Simulation summary

orthorhombic ordered Ta₀.₅Nb₀.₅Rh₃Co₃Al (Imm2, orthorhombic)
functional: MACE-MPA-0 (machine-learned potential)
polycrystalline shear wave velocity: 2.601 km/s
elastic-constant Debye temperature TD: 366.6 K

cubic InCu₂Hf (110) (Fm3̄m, cubic), 8.9 Å thick
functional: DFT (r2SCAN)
mean nearest-neighbour (NN) spacing: 2.705 angstrom
separation of the film's two opposite outermost atomic planes: 7.120 angstrom
minimum distance between any two atoms: 2.663 angstrom

monoclinic In₆Cu₆La (C2/m, monoclinic), Au_Cu defect (site 1 of 2), on 1 of 12 sublattice sites
functional: DFT (r2SCAN)
density of states within about 0.4 eV of the Fermi energy: 0.256 states/eV per atom

orthorhombic Ga₃PAs₂ (110) (C222₁, orthorhombic), 15.9 Å thick
functional: DFT (PBEsol)
calculated smallest valence-to-conduction band gap at the same k-point: 1.095 eV

SrTa2O6 (C2/m), (010) surface, 7.7 Å film
functional: HSEsol
calculated smallest valence-to-conduction band gap at the same k-point: 5.246 eV
measured: bulk SrTa2O6 (orthorhombic, Pnma): band gap = 4.4 eV

Sb₂SeS₂, 2D slab
functional: HSE06@PBE
ionization potential (IP): 5.46 eV

rhombohedral PbAl₂Br₆ (R3, rhombohedral)
functional: MACE-MPA-0+D3(BJ) (machine-learned potential)
highest Γ-point phonon frequency of the simulation cell: 480.8 cm-1

hexagonal SnAu₂Ba₂As (P6̄m2, hexagonal), neutral V_Au defect (next to 3 As), supercell size: 24 atoms
functional: hybrid DFT (HSE06)
density of states within about 0.4 eV of the Fermi energy: 0.483 states/eV per atom

orthorhombic AlZr₂HfN (Cmcm, orthorhombic)
functional: HISS
density of states within about 0.4 eV of the Fermi energy: 0.376 states/eV per atom
highest Γ-point phonon frequency of the simulation cell: 548.5 cm-1

hexagonal Ba₃As₂Bi (P6̄2m, hexagonal)
functional: BEEF-vdW
enthalpy of formation: -1.01 eV per atom

cubic AlNiCoNb (F4̄3m, cubic), neutral V_Nb defect, 32-atom supercell, elemental reference states
functional: WC
remark: doubtful: it includes the strain energy of another functional's geometry
E_f: 1.34 eV

orthorhombic Mg₃CaO₄ (Pmmm, orthorhombic), neutral V_O defect (site 3 of 3), supercell size: 32 atoms
functional: DFT (LDA)
calculated widest gap in the density of states around EF: 2.345 eV
calculated HOMO-LUMO energy gap ΔEHL: 2.091 eV